ordered Hf₀.₅Zr₀.₂₅Ti₀.₂₅N (space group No. 25) by optB88-vdW (remark: doubtful: it includes the strain energy of another functional's geometry) => formation energy -2.04 eV per atom
InTl₂LuCl₆ (space group No. 146) by AM05 => formation energy -1.54 eV per atom
CuNi₂Y₃ (space group No. 123) by PET-OMat-S (machine-learned potential) => formation energy -0.34 eV per atom
Pd₃Pt (space group No. 65) by r²SCAN => formation energy -0.03 eV per atom
InAu₆ (space group No. 123) by DFT-LDA => formation energy 0.00 eV per atom
LiCN (lithium cyanide) (space group No. 59) by vdW-DF-cx => formation energy -0.27 eV per atom [observed: LiCN (Pnma): formation enthalpy = -121 kJ/mol]
ordered BaAl₂Si₁.₅Sn₀.₅ (space group No. 115) by HSE => formation energy -0.23 eV per atom
Al₃PtRh₂ (space group No. 123) by GGA-PBEsol => formation energy -1.03 eV per atom
InAl₂Pt₉ (space group No. 164) by GGA-PBEsol => formation energy -0.58 eV per atom
InScS₂ (space group No. 160) by TM => formation energy -1.38 eV per atom
Al₂B₄As₃P₃ (space group No. 8) by PET-OMat-S (machine-learned potential) => formation energy -0.10 eV per atom
Nb₂WCN₂ (space group No. 38) by optB88-vdW (remark: doubtful: it includes the strain energy of another functional's geometry) => formation energy -0.89 eV per atom